Simulation summary

## HfSn3Se8 (P-3m1), (0001) in-plane biaxial strain of -2.4%
HSE06@PBE results
remark: doubtful: the step to a band edge, which was taken from another method's bands, may not hold here
computed smallest direct gap: 0.657 eV